Calculations on substitutional P on the Se site (P$_{Se}$) in MnAgIn$_{2}$Se$_{4}$ in I$\bar{4}$2m, #121 (1 in 16) with DFT (PBEsol) yield a substitution energy of 0.28 eV. Calculations on substitutional Ag on the Pd site (Ag$_{Pd}$) in PdAl in P2$_{1}$3, #198 (1 in 16) with hybrid DFT (HSE06) (remark: doubtful) yield a substitution energy of 1.66 eV.